Computed values

Crystal, Case, Functional, Remark, ΔE_ads relative to the clean surface (positive = weaker adsorption) [eV]
atomic H adsorbed on Mo(110) precovered with 2.3 PhEt per nm², "1.75 nm² cell, PhEt: ethylbenzene", rev-vdW-DF2, this method missed its lab check on clean surfaces; the clean surface's cell may differ in width, 0.02
Rh(acac)2 adsorbed on Rh(111) precovered with 23.5 B per nm², "1.57 nm² cell, acac: acetylacetonate", RPBE//rev-vdW-DF2, "the same calculation in rev-vdW-DF2 missed its lab check on clean surfaces; the surface itself rearranges; the layer rearranges into a higher form than its reference, and a lower one may exist; the layer has a lower arrangement that the search missed; the search may have missed a lower arrangement of the layer; it binds differently on the clean surface", -2.14
H2(ads) on CH2CHCHCH2-precovered Ru(0001) with a CH2CHCHCH2 areal density of 2.0 × 10^14 cm⁻², simulation cell of 1.02 nm² in the surface plane, RPBE//rev-vdW-DF2, the same calculation in rev-vdW-DF2 missed its lab check on clean surfaces; an adsorbed state may be short-lived; it may split as it lands, 0.11
Ir(EtCp)(cod) adsorbed on Ir(111) precovered with 3.7 NH per nm², "1.61 nm² cell, cod: 1,5-cyclooctadiene", r2SCAN+rVV10//rev-vdW-DF2, the same calculation in rev-vdW-DF2 missed its lab check on clean surfaces; the search may have missed a lower arrangement of the layer; it binds differently on the clean surface, 0.26
SiH4 coadsorbed with a pre-existing CH3CH(CH3)O adlayer (4.4 per nm²) on Si-terminated C54-TiSi2(111), simulation cell of 1.36 nm² in the surface plane, optB88-vdW//rev-vdW-DF2, the same calculation in rev-vdW-DF2 missed its lab check on clean surfaces; the surface itself rearranges; the layer rearranges into a lower form than its reference; an adsorbed state may be short-lived; it may split as it lands; a pose with a barely broken bond is lower; the search may have missed a lower arrangement of the layer, 0.03
"Si2H6 adsorbed on the Cp-precovered, Ni/Si-terminated NiSi(111) surface (1.9 Cp/nm²)", simulation cell of 1.54 nm² in the surface plane, r2SCAN+rVV10//rev-vdW-DF2, the same calculation in rev-vdW-DF2 missed its lab check on clean surfaces; an adsorbed state may be short-lived; the clean surface's cell may differ in width; it binds differently on the clean surface, 0.13
MoF(ads) on Si-terminated t-MoSi2(112) (F precoverage = 12.1 nm⁻²), simulation cell of 1.24 nm² in the surface plane, optB88-vdW//rev-vdW-DF2, the same calculation in rev-vdW-DF2 missed its lab check on clean surfaces; the surface itself rearranges; an adsorbed state may be short-lived; may include a further rebuilding of the surface, 0.80
Al(CH3CH(CH2)CH3)3 adsorbed on Al/Ni-terminated NiAl(110) precovered with 1.8 (Cp) per nm², simulation cell of 1.64 nm² in the surface plane, r2SCAN+rVV10//rev-vdW-DF2, the same calculation in rev-vdW-DF2 missed its lab check on clean surfaces; an adsorbed state may be short-lived; it binds differently on the clean surface, 0.25